Simulation summary

With PBEsol + spin-orbit coupling + Landauer transport, we obtain for the bcc W Σ3 (112)[1$\bar{1}$0] coherent twin boundary with Cl at the boundary (W-site substitution, solute areal density 2.71 nm⁻²) (remark: the same calculation in r2SCAN missed its lab check on pure metals' clean boundaries; may not be converged) a solute-induced increase in specific grain boundary resistance of 0.48 fΩ m², an ASR (area-specific resistance) of 1.67 fΩ m², a 1 − T̄ (T̄ = mean electron transmission probability) of 56.6 % and an area-normalized Landauer conductance of 0.3384 ×10¹⁵ S/m².